| compound | space group | system | method | remark | result |
|---|---|---|---|---|---|
| copper | Fm-3m | (111) cleavage through a layer of substitutional Ta on Cu sites, Ta areal density 4.52 nm⁻², i.e. 1 per 4 in-plane primitive cells, uncharged cell, interlayer spacing 2.06 Å at the cut | PBEsol on rescaled r2SCAN geometries | not checked against measurements | relaxed W_sep (total for the two surfaces) 3.36 J m-2 |
| otherwise clean Si(001)-2×1 with rebonded SB steps | - | reaction Br* + H* → HBr(g) (recombinative desorption) at two neighbouring rebonded atoms at a step's foot (Si-Br and Si-H), 4.73 nm² cell | HSE06-D3(BJ)//r2SCAN+rVV10 | not checked against measurements; a structure isn't fully relaxed; other bonds change too; the steps were kept buckled, though a level form with spins is lower in some methods | net reaction energy to the desorbed, separated products 3.20 eV |